Calculated properties

r²SCAN gives RbZn(HSeO$_3$)$_2$Br (#13) a one-dimensional r.m.s. amplitude of vibration of rubidium atoms at 298 K of 0.149 angstrom, a one-dimensional r.m.s. amplitude of vibration of zinc atoms at 298 K of 0.122 angstrom, a one-dimensional r.m.s. amplitude of vibration of hydrogen atoms at 298 K of 0.182 angstrom, a one-dimensional r.m.s. amplitude of vibration of selenium atoms at 298 K of 0.120 angstrom, a one-dimensional r.m.s. amplitude of vibration of bromine atoms at 298 K of 0.152 angstrom and a one-dimensional r.m.s. amplitude of vibration of oxygen atoms at 298 K of 0.142 angstrom.
r2SCAN+U gives CeNbO$_4$ (#15) (temp. 600 K) an ω at 50% κ$_{ph}$ accumulation of 72 cm⁻¹ and an ω at 90% κ$_{ph}$ accumulation of 415 cm⁻¹.
r2SCAN + spin-orbit coupling gives holes in NaBa2IO6 (Fm-3m) a thermoelectric power (TEP) at 600 K with doping of 1e+18 per cubic centimetre of 832 μV K⁻¹, a thermoelectric power (TEP) at 600 K with doping of 1e+19 per cubic centimetre of 633 μV K⁻¹, a thermoelectric power (TEP) at 600 K with doping of 1e+20 per cubic centimetre of 435 μV K⁻¹ and a thermoelectric power (TEP) at 600 K with doping of 1e+21 per cubic centimetre of 237 μV K⁻¹.
r2SCAN + spin-orbit coupling gives mobile holes (h⁺) in HgGa$_4$Sb$_4$Te (#160) (remark: The undoped crystal's own electrons and holes change the coefficient by 10 μV/K or more up to 10¹⁸ per cm³ at 300 K, up to 10¹⁹ at 600 K and up to 10¹⁹ at 900 K, and the second set's often at heavier doping and lower temperature too. Those values, of which some even have their sign reversed, hang on the gap, and on giving electrons and holes the same relaxation time. r2SCAN usually makes a gap too narrow. HSE06 gives these bands a gap of 0.34 eV) a thermoelectric power (TEP) at 300 K with doping of 1e+18 per cubic centimetre of 111 μV K⁻¹, a thermoelectric power (TEP) at 300 K with doping of 1e+19 per cubic centimetre of 150 μV K⁻¹ and a thermoelectric power (TEP) at 300 K with doping of 1e+20 per cubic centimetre of 60 μV K⁻¹.
r²SCAN gives Co$_2$MnAl (#225) a one-dimensional r.m.s. amplitude of vibration of cobalt atoms at 0 K of 0.038 angstrom, a one-dimensional r.m.s. amplitude of vibration of manganese atoms at 0 K of 0.037 angstrom and a one-dimensional r.m.s. amplitude of vibration of aluminum atoms at 0 K of 0.046 angstrom.
r2SCAN + spin-orbit coupling gives BaAu2P4 (Fddd) (remark: The undoped crystal's own electrons and holes change the coefficient by 10 μV/K or more up to 10¹⁸ per cm³ at 600 K and up to 10¹⁹ at 900 K, and the second set's often at heavier doping and lower temperature too. Those values hang on the gap, and on giving electrons and holes the same relaxation time. r2SCAN usually makes a gap too narrow. HSE06 gives these bands a gap of 0.75 eV) a S$_a$ (undoped, 300 K) of 592 μV K⁻¹, a S$_a$ (undoped, 600 K) of 336 μV K⁻¹, a S$_a$ (undoped, 900 K) of 250 μV K⁻¹, a S$_b$ (undoped, 300 K) of 276 μV K⁻¹, a S$_b$ (undoped, 600 K) of 157 μV K⁻¹ and a S$_b$ (undoped, 900 K) of 115 μV K⁻¹.
r²SCAN gives Fe3C-type Pd$_3$Si an EPC constant λ of 0.17, a share of the total EPC constant due to the three lowest-frequency phonon branches of 18 %, a superconducting critical temperature T$_c$ of 0.00 K, a T$_c$ (anisotropic) of 0.00 K, an electronic heat capacity coefficient renormalised by electron-phonon coupling of 2.3 mJ/(K² mol of formula units) and a total DOS at the Fermi level (both spins) of 0.21 per eV per atom.
r2SCAN+U+rVV10 gives MoSeCl$_3$ (#15) (temp. 300 K) a median heat-carrier speed in the most thermally conductive direction of 2.2 km s⁻¹ and a median τ of heat-carrying phonons along the κ$_{max}$ direction of 9.8 ps.